1. hydroxylated monoclinic HfO2(001), with 7.6 bridging OH per nm², Cl atom (in Cl5Si2; bonded to Si; Cl-Si 2.04 Å; one of 2 alike) of the adsorbed product of the step O-H* + Si2Cl6 → O-Si(SiCl3)Cl2* + HCl (SiCl3 = trichlorosilyl), coverage 0.95 per nm²: r2SCAN ΔSCF on r2SCAN+rVV10 geometries (remark: not checked against measurements; the product may have lower forms) Cl 2p3/2 XPS chemical shift referenced to the Cl atom bonded to Si in the free Si2Cl6 molecule -1.87 eV, initial-state contribution to the Cl 2p3/2 core-level shift relative to Cl bonded to Si in gas-phase Si2Cl6 -0.90 eV, electronic relaxation part of the chlorine 2p3/2 XPS shift, referenced to Cl attached to Si in Si2Cl6 vapour -0.97 eV